First-principles data

According to r²SCAN, ZrZnAl in P6_3/mmc has an electrons per atom (filled shells, Zr 4d) of 3.4, a band centre from the Fermi level (filled shells, Zr 4d) of -1.93 eV, an electrons per atom (filled shells, Zn 3d) of 9.9, a band centre from the Fermi level (filled shells, Zn 3d) of -7.52 eV, an electrons per atom (filled shells, Al 3p) of 2.8 and a band centre from the Fermi level (filled shells, Al 3p) of -2.71 eV.
At the r²SCAN level, Sc2OsZn in P4/mmm shows an electrons per atom (filled shells, Sc 3d) of 2.0, a band centre from the Fermi level (filled shells, Sc 3d) of -1.92 eV, an electrons per atom (filled shells, Os 5d) of 7.2, a band centre from the Fermi level (filled shells, Os 5d) of -2.08 eV, an electrons per atom (filled shells, Zn 3d) of 9.9 and a band centre from the Fermi level (filled shells, Zn 3d) of -7.23 eV.
According to r²SCAN, CoRh5Ga4 in P4/mmm has an electrons per atom (filled shells, Co 3d) of 7.5, a band centre from the Fermi level (filled shells, Co 3d) of -2.90 eV, an electrons per atom (filled shells, Rh 4d) of 8.4, a band centre from the Fermi level (filled shells, Rh 4d) of -3.04 eV, an electrons per atom (filled shells, Ga 4s) of 1.0 and a band centre from the Fermi level (filled shells, Ga 4s) of -8.12 eV.
According to r²SCAN+rVV10, Sr6P2ON in C2/m has an electrons per atom (filled shells, P 3p) of 4.8, a band centre from the Fermi level (filled shells, P 3p) of -3.42 eV, an electrons per atom (filled shells, O 2p) of 5.4, a band centre from the Fermi level (filled shells, O 2p) of -5.44 eV, an electrons per atom (filled shells, N 2p) of 4.9 and a band centre from the Fermi level (filled shells, N 2p) of -3.03 eV.
According to r²SCAN, Ba2Au3Ga4Bi in P-4m2 has an electrons per atom (filled shells, Ba 5p) of 6.0, a band centre from the Fermi level (filled shells, Ba 5p) of -13.67 eV, an electrons per atom (filled shells, Au 5d) of 9.6, a band centre from the Fermi level (filled shells, Au 5d) of -4.82 eV, an electrons per atom (filled shells, Ga 4s) of 1.5 and a band centre from the Fermi level (filled shells, Ga 4s) of -5.97 eV.
According to r²SCAN, Y4IrSi3 in Pmm2 has an electrons per atom (filled shells, Y 4d) of 2.1, a band centre from the Fermi level (filled shells, Y 4d) of -2.10 eV, an electrons per atom (filled shells, Ir 5d) of 8.1, a band centre from the Fermi level (filled shells, Ir 5d) of -2.80 eV, an electrons per atom (filled shells, Si 3p) of 3.0 and a band centre from the Fermi level (filled shells, Si 3p) of -3.01 eV.
According to r²SCAN+rVV10, CePdCl6 in P-1 has an electrons per atom (filled shells, Ce 5d) of 1.9, an electrons per atom (filled shells, Ce 4f) of 1.0, a band centre from the valence band top (filled shells, Ce 4f) of -1.41 eV, an electrons per atom (filled shells, Pd 4d) of 8.7, a band centre from the valence band top (filled shells, Pd 4d) of -1.92 eV and an electrons per atom (filled shells, Cl 3p) of 5.3.
At the r²SCAN level, LaMoB3 in P2_1/m shows an electrons per atom (filled shells, La 5d) of 2.3, a band centre from the Fermi level (filled shells, La 5d) of -3.11 eV, an electrons per atom (filled shells, La 4f) of 0.2, a band centre from the Fermi level (filled shells, La 4f) of -1.83 eV, an electrons per atom (filled shells, Mo 4d) of 5.1 and a band centre from the Fermi level (filled shells, Mo 4d) of -3.13 eV.